[AM05] RbAlSi (P6̄m2, No. 187): elastic stiffness constant C13 = 4.30 GPa, elastic stiffness constant C33 = 48.23 GPa, elastic stiffness constant C44 = 12.67 GPa, Poisson's ratio ν_H in the Hill approximation = 0.221, polycrystalline longitudinal sound velocity = 4.994 km s⁻¹, transverse wave speed c_T in a polycrystalline solid = 2.988 km s⁻¹
[LDA] TeAsBr (P6₃mc, No. 186): elastic stiffness constant C13 = 18.17 GPa, elastic stiffness constant C33 = 41.81 GPa, elastic stiffness constant C44 = 15.94 GPa, Poisson's ratio ν_H in the Hill approximation = 0.255
[r2SCAN] BaAs₂B₂O₇ (R32, No. 155): elastic stiffness constant C13 = 57.36 GPa, elastic stiffness constant C33 = 99.48 GPa, elastic stiffness constant C44 = 29.69 GPa, Poisson's ratio ν_H in the Hill approximation = 0.283, polycrystalline longitudinal sound velocity = 5.925 km s⁻¹, transverse wave speed c_T in a polycrystalline solid = 3.262 km s⁻¹
[PBEsol] YPtAu₂ (I4/mmm, No. 139): elastic stiffness constant C13 = 124.8 GPa, elastic stiffness constant C33 = 197.6 GPa, elastic stiffness constant C44 = 63.42 GPa, intraband plasma frequency ω_p (isotropic average) = 4.858 eV, Drude plasma frequency for light polarized in the basal plane = 4.950 eV, c-axis Drude plasma frequency = 4.668 eV
[r2SCAN] EuPtAgGe₂ (I4̄m2, No. 119) (remark: not the ground state): elastic stiffness constant C13 = 78.41 GPa, elastic stiffness constant C33 = 148.9 GPa, elastic stiffness constant C44 = 43.06 GPa, largest single-site spin moment (m_max) = 6.816 μ_B, Poisson's ratio ν_H in the Hill approximation = 0.328, polycrystalline longitudinal sound velocity = 3.771 km s⁻¹
[PBEsol] NaPbTlBr₆ (P312, No. 149): elastic stiffness constant C13 = 10.22 GPa, elastic stiffness constant C33 = 18.09 GPa, elastic stiffness constant C44 = 4.30 GPa, Poisson's ratio ν_H in the Hill approximation = 0.359, polycrystalline longitudinal sound velocity = 2.062 km s⁻¹, transverse wave speed c_T in a polycrystalline solid = 0.967 km s⁻¹
[PBEsol] CuCd₂AlSe₄ (I4̄2m, No. 121): elastic stiffness constant C13 = 53.15 GPa, elastic stiffness constant C33 = 80.06 GPa, elastic stiffness constant C44 = 27.93 GPa, Poisson's ratio ν_H in the Hill approximation = 0.348, polycrystalline longitudinal sound velocity = 4.065 km s⁻¹, transverse wave speed c_T in a polycrystalline solid = 1.962 km s⁻¹
[PBEsol] Cd3Zn2SeTe4 (R3m): elastic stiffness constant C13 = 30.57 GPa, elastic stiffness constant C33 = 80.88 GPa, elastic stiffness constant C44 = 15.28 GPa, Poisson's ratio ν_H in the Hill approximation = 0.331, polycrystalline longitudinal sound velocity = 3.466 km s⁻¹, transverse wave speed c_T in a polycrystalline solid = 1.740 km s⁻¹
[PBEsol] Li₂SrTe₂ (P3̄m1, No. 164): elastic stiffness constant C13 = 19.62 GPa, elastic stiffness constant C33 = 58.06 GPa, elastic stiffness constant C44 = 20.70 GPa, Poisson's ratio ν_H in the Hill approximation = 0.245, polycrystalline longitudinal sound velocity = 3.667 km s⁻¹, transverse wave speed c_T in a polycrystalline solid = 2.132 km s⁻¹
[PBEsol] HfPt2Cu (I4/mmm): elastic stiffness constant C13 = 181.4 GPa, elastic stiffness constant C33 = 331.0 GPa, elastic stiffness constant C44 = 105.9 GPa, Poisson's ratio ν_H in the Hill approximation = 0.327, polycrystalline longitudinal sound velocity = 4.431 km s⁻¹, transverse wave speed c_T in a polycrystalline solid = 2.246 km s⁻¹
[HSE06] WZn2Ga (P4/mmm): elastic stiffness constant C13 = 133.5 GPa, elastic stiffness constant C33 = 187.2 GPa, elastic stiffness constant C44 = 95.78 GPa, Poisson's ratio ν_H in the Hill approximation = 0.317
[HSE06] KSbS₂ (P3̄m1, No. 164): elastic stiffness constant C13 = 23.01 GPa, elastic stiffness constant C33 = 79.80 GPa, elastic stiffness constant C44 = 20.58 GPa, Poisson's ratio ν_H in the Hill approximation = 0.268, polycrystalline longitudinal sound velocity = 4.597 km s⁻¹, transverse wave speed c_T in a polycrystalline solid = 2.590 km s⁻¹
[PBEsol] Li₄ZrS₄ (I4̄2m, No. 121): elastic stiffness constant C13 = 18.00 GPa, elastic stiffness constant C33 = 29.58 GPa, elastic stiffness constant C44 = 10.72 GPa, Poisson's ratio ν_H in the Hill approximation = 0.284, polycrystalline longitudinal sound velocity = 4.554 km s⁻¹, transverse wave speed c_T in a polycrystalline solid = 2.500 km s⁻¹
[HSE06] Hf₂LiIn (P4/mmm, No. 123): elastic stiffness constant C13 = 79.29 GPa, elastic stiffness constant C33 = 118.1 GPa, elastic stiffness constant C44 = 69.72 GPa, Poisson's ratio ν_H in the Hill approximation = 0.294, polycrystalline longitudinal sound velocity = 3.819 km s⁻¹, transverse wave speed c_T in a polycrystalline solid = 2.063 km s⁻¹
[HSE06] Sc₂SbSe (R3̄m, No. 166): elastic stiffness constant C13 = 57.33 GPa, elastic stiffness constant C33 = 127.7 GPa, elastic stiffness constant C44 = 64.35 GPa, Poisson's ratio ν_H in the Hill approximation = 0.244, polycrystalline longitudinal sound velocity = 5.181 km s⁻¹, transverse wave speed c_T in a polycrystalline solid = 3.014 km s⁻¹
[PBEsol] Na₂InGaSe₄ (I4̄2m, No. 121): elastic stiffness constant C13 = 25.25 GPa, elastic stiffness constant C33 = 57.67 GPa, elastic stiffness constant C44 = 0.59 GPa, Poisson's ratio ν_H in the Hill approximation = 0.429